Computed values

Sc₄Co₃Au (space group #123) by DFT (r2SCAN) => shortest Sc–Co bond length 2.74 Å, shortest Sc–Au bond length 2.84 Å
CaAlSn (space group #194) by DFT (r2SCAN) => shortest Al–Sn bond length 2.74 Å, shortest Ca–Al bond length 3.03 Å, shortest Ca–Sn bond length 3.30 Å